formula & case & functional & remark & XPS chemical shift of Hf 4f7/2 from the substrate component [eV] & initial-state Hf 4f7/2 chemical shift referenced to the substrate signal [eV] & core-hole screening contribution to the Hf 4f7/2 BE shift relative to the substrate signal [eV] \\
\hline
bare monoclinic HfO2(-111) & Hf atom (bonded to 4 N, and to 2 O of the surface) of intact adsorbed Hf(NEtMe)4, coverage 0.76 per nm² & r²SCAN ΔSCF on r²SCAN+rVV10 geometries & its lab check passed, but had no case like this; less sure for a transition metal in a compound & -0.91 & -0.85 & -0.06 \\